Si(100)-(2×1), with one H on each dimer atom, after adsorbing 2.5 HF per nm², 1.18 nm² cell
functional: r²SCAN+rVV10
remark: a rebuilt layer, which a real surface needn't reach; from a provisional projection
mean ICOHP per F–Si bond, added F with 1 Si neighbours: -8.65 eV
average covalent bond order ICOBI between F and Si for newly added F bonded to 1 Si: 0.67

rutile SnO2 (P42/mnm), In on Sn's site next to interstitial H, in its lowest form at each charge
functional: HSE06
remark: not checked against measurements
lowest eigenvalue of the elastic dipole tensor in charge state 0 (positive for lattice expansion): 4.9 eV
P_2 (q = 0), elastic dipole tensor eigenvalue with P_1 ≤ P_2 ≤ P_3 (positive for expansion): 8.1 eV
largest principal value of the elastic dipole tensor in charge state 0 (positive for lattice expansion): 10.9 eV

methylated silica glass (SiCOH) with three Si atoms for every two methyl groups (simulation cell Si27C18O45H54), one N2 molecule, at one cell's lowest site, centred 3.12 Å from the nearest atom of the undisturbed glass, closest contact N to H 2.66 Å, at rest
functional: r²SCAN+rVV10
remark: the glass is a bond-switching model
total Bader charge of the molecule: -0.01 e
molecular bond length d: 1.112 Å
maximum host-atom displacement: 0.27 Å
distortion energy of the glass matrix: 0.00 eV

amorphous InGaZnO4 quenched at 270 K/ps, Zn atom (bonded to 4 O; 3.19 Å from the defect) (the higher in coupling of 2 such) at an O vacancy holding two H (charge +2; as one H on metal and a hydroxyl; the missing O was bonded to 3 Zn; nearest metals Zn at 1.8 Å, Zn at 2.2 Å, Zn at 2.5 Å, Zn at 3.2 Å and In at 3.7 Å)
functional: LAK on r²SCAN geometries
remark: such values missed their lab check; a learned potential made the glass
zinc-67 quadrupolar coupling C_Q: 25.6 MHz

the reaction Al(dmap)* → Al* + dmap* on Cu(111), dmap: 1-dimethylamino-2-propoxide
functional: harmonic transition-state theory on RPBE//rev-vdW-DF2
remark: the saddle has no imaginary mode on a rigid slab; DFT didn't follow the whole path
log10 of the forward rate coefficient in s⁻¹ at 200 °C: -18.7
log10 of the forward rate coefficient in s⁻¹ at 300 °C: -13.3
log10 of the forward rate coefficient in s⁻¹ at 400 °C: -9.5
log10(k_rev/s⁻¹) at 300 °C, per site at unit coverages: 10.0

Al2O3 glass, one H2 molecule, at one cell's lowest site, centred 2.46 Å from the nearest atom of the undisturbed glass, closest contact H to O 2.15 Å
functional: PBE0-D3(BJ) on r²SCAN+rVV10 geometries
remark: not checked against measurements; a learned potential made the glass
solution energy E_sol (gas-phase reference, negative = bound): -0.12 eV

β-Si3N4, C-Mg pair (CSi–MgSi), charge 0, C1 symmetry, local vibrational mode: the 2nd highest of 4 found about its light atoms
functional: r²SCAN
remark: further local modes may be missing
harmonic isotopic shift Δν relative to ¹²C on ¹³C labeling of the defect's C atom: -22.2 cm^-1
isotopic shift in harmonic frequency on replacing ¹⁴N with ¹⁵N at a site 1.40 Å from the defect's C: -5.7 cm^-1

a-InGaZnO (In:Ga:Zn = 1:1:4), Ga atom (bonded to 4 O; 2.74 Å from the defect) at an O vacancy (charge +2; the missing O was bonded to 1 In, 1 Ga and 1 Zn; nearest metals In at 2.3 Å, Zn at 2.5 Å, Ga at 2.7 Å, In at 3.4 Å and In at 3.5 Å)
functional: LAK on r²SCAN geometries
remark: such values missed their lab check; a learned potential made the glass
NQCC C_Q for Ga-71: -19.7 MHz

vapor-phase oxidative addition (OA) step RhCl(CO)2 + SiH2Cl2 → RhH(SiHCl2)Cl(CO)2
functional: PBE0-D3(BJ)//ωB97X-D3(BJ)
remark: the same calculation in ωB97M-V missed its lab check on transition metals' reaction enthalpies
enthalpy change from reactants to products at 298 K: -89.8 kJ mol⁻¹

gas-phase dissociation V(OMe)3 → V(OMe)2 + OCH3
functional: ωB97M-V//ωB97X-D3(BJ)
remark: not checked against measurements
bond dissociation energy D_0: 3.33 eV

Cl substituting for Al at the RuAl(110)/Ta-terminated WC-type TaN(0001) coincidence interface, one solute atom per 1.51 nm², matched at 6:10 surface cells, rotated by 24.7°, TaN strained by 1.6% and -0.5%
functional: r²SCAN
remark: not checked against measurements; an idealized interface, with no sites tried inside the TaN
E_seg,min (from a substitutional site in bulk RuAl, negative if bound): -1.52 eV

wurtzite CdSe, As at the Se position (AsSe)
functional: r²SCAN+rVV10 with HSE06 band edges
remark: spin-orbit coupling matters here, and is left out; this method missed its lab check
acceptor ionization energy (0/−1): 0.63 eV
(0/−1) defect level below the bottom of the conduction band: 0.95 eV
expt.: CdSe (P63mc): defect level above the valence band 750 meV (for As, acceptor)

tetragonal HfSiO4 (No. 141), N-H pair (N_O–H_i), charge 0, atom: O with 1 Si at 1.63 Å and 2 Hf at 2.14 to 2.29 Å, 2.1 Å from the defect
functional: r²SCAN
net Bader charge on O in the ground state: -1.49 e
Bader charge difference Δq of O (defective minus pristine crystal): -0.01 e

unsupported (001) nanosheet comprising 4 cationic layers of orthorhombic Pca21-HfO2, polar axis c, with 1 × (F⁻ added on the positive face and O replaced by F on the negative face) per 26 Å² cell
functional: PBEsol on r²SCAN+rVV10 geometries
remark: not checked against measurements
γ_surf (mean of both faces, relative to the crystal and free HF and H2O at 0 K): 1.10 J m-2
energy with respect to the bulk monoclinic (P21/c) phase and isolated HF and H2O molecules at 0 K: 508.9 meV per cation
energy of the parent bulk crystal relative to the bulk monoclinic (P21/c) phase: 60.0 meV per cation
vacuum-level shift on going from the negatively to the positively polarised face: -1.02 eV

aqueous cleavage of the Si-H bond of Si-H at a corner of a ten-atom cage cut from silicon and capped with H, as on a (111) face (a cluster model of silicon) by F⁻, 3 further explicit waters, etchant at 1 mol/L, associative path
functional: LC-ωPBE-D3(BJ)/SMD//B3LYP-D4
remark: this method missed its lab check
Gibbs free energy barrier at 25 °C (largest rise from the reactants or any preceding minimum): 147.8 kJ mol⁻¹
log₁₀(k_TST/s⁻¹) per bond (25 °C, [etchant] = 1 M): -13.1

wurtzite AlN, P at the N position (PN), charge +3, spin 1/2, about C1 symmetry, nucleus: Al with 4 N at 1.87 to 2.01 Å, 3.06 Å from the atom with the most spin
functional: HSE06
remark: a lower, rearranged state exists
²⁷Al quadrupolar coupling constant: 10.8 MHz
quadrupole asymmetry parameter: 0.15
N↑ − N↓ in the atom's Voronoi cell: 0.007 electrons
net s-electron spin within the atom's projector augmented-wave sphere: 0.001 electrons
p-orbital spin population in the atom's PAW sphere: 0.004 electrons
integrated d spin density inside the atomic PAW sphere: 0.001 electrons